Calculated properties

1. MgLa₄Ru [F4̄3m], Pt dopant on a Ru site, site fraction 1/4: HSE06 (remark: doubtful: it includes the strain energy of another functional's geometry) substitutional energy -1.87 eV
2. KScSeTe [R3m], neutral Sc-on-K antisite, simulation box of 28 atoms: MS1 calculated widest band gap in the vicinity of the Fermi level 0.955 eV, calculated electronic gap between occupied and empty levels 0.107 eV
3. Sc5SeS5 [C2/m], (100) surface, 5.5 Å film: r²SCAN nearest-neighbor distance averaged over all atoms 2.534 Å, height difference between the highest and lowest nuclei in the film 3.942 Å, shortest interatomic contact 2.411 Å
4. Ag₂CuSn [P4/mmm], neutral Cu-site vacancy, 32-atom supercell, referenced to the pure elements: r2SCAN+SOC energy of formation 0.00 eV
5. HfMoSb [I4/mmm], neutral Mo-on-Hf antisite, 30-atom supercell, referenced to the pure elements: PET-OMat-S (machine-learned potential) energy of formation 1.70 eV
6. HoSF(100) surface [P4/nmm], 5.6 Å slab: r²SCAN (remark: doubtful: the cell isn't fully relaxed) total magnetic moment per atom 1.33 Bohr magnetons per atom
7. Sr4As2Te [I41/amd], neutral Te-on-As antisite, 28-atom cell: HSE06 calculated widest band gap in the vicinity of the Fermi level 1.700 eV, calculated electronic gap between occupied and empty levels 0.000 eV
8. TaNb3C4 [Pm-3m], neutral C vacancy (next to 6 Nb), 32-atom cell, from the pure elements: PBEsol (remark: doubtful) energy of formation 0.18 eV
9. G-phase Ti₆Co₇Al₁₆: LDA (VWN) density of electronic states g(E) within roughly 0.4 eV on either side of the Fermi level 0.755 states/eV per atom
10. In2S3 [I41/amd]: vdW-DF3-opt2 formation energy from the elements -0.68 eV atom⁻¹ [expt.: formation enthalpy = -85 kcal/mol (298 K)]
11. ordered InAs₀.₄Sb₀.₆(112̄0) surface [R3̄m], 6.1 Å slab: HISS work function 4.35 eV
12. TaW₇ [Pm3̄], Zr dopant on a Ta site, site fraction 1/8: r²SCAN (remark: doubtful) density of electronic states g(E) within roughly 0.4 eV on either side of the Fermi level 0.490 states/eV per atom
13. Ga₆AsP₅ [R3]: PET-MAD-S 1.6+D3(BJ) (machine-learned potential) V/N 20.3 A^3/atom
14. Y₂RhSn(010) surface [P2₁/m], 3.9 Å slab: r²SCAN nearest-neighbor distance averaged over all atoms 2.618 Å, height difference between the highest and lowest nuclei in the film 2.162 Å, shortest interatomic contact 2.540 Å
15. BaPt2Zn4 [P42/mnm], (100) surface, 7.9 Å film: r2SCAN+D3(BJ) surface energy per unit area 1.39 J/m²
16. MoReS₄ [Pm]: rVV10 min. optical phonon freq. at Γ (imag. as negative) 73.72 cm^-1
17. In₆TeS₂Se₃, Cl dopant on a Se site (site 1 of 3) in a sheet, 11.1% Cl-doped: HSE06 (remark: doubtful: the k-mesh, or the interpolation on it, may be too coarse) work function 4.24 eV
18. CrGaAl₂ [I4/mmm], W dopant on a Cr site, site fraction 1/8: r²SCAN density of electronic states g(E) within roughly 0.4 eV on either side of the Fermi level 0.279 states/eV per atom, spin polarization ratio near the Fermi energy -11.38 %, net magnetic moment of the simulation cell (spin only) 1.021 Bohr magnetons, largest local spin magnetic moment μ_spin 2.884 Bohr magnetons
19. AgAu5Cu [Imm2]: HSE06 V/N 16.9 A^3/atom
20. Ru5Co3 [P3m1]: r²SCAN (remark: doubtful; without LO-TO splitting) highest phonon wavenumber at q = 0 (without LO–TO splitting) 261 cm^-1
21. HfTiV2O8, (100) film, about 10 Å thick (on the ordered crystal's own axes): HSE06 largest local spin magnetic moment μ_spin 0.868 Bohr magnetons
22. ScAgSn [P6₃mc], Cd dopant on a Sn site, site fraction 1/12: r2SCAN+SOC density of electronic states g(E) within roughly 0.4 eV on either side of the Fermi level 0.306 states/eV per atom
23. Zr₄AuGe [P4/mcc]: PBEsol V/N 20.0 A^3/atom
24. Sc₃ZrGe₂C₂ [P3m1], Hf dopant on a Zr site, site fraction 1/4: PBEsol substitutional energy -0.05 eV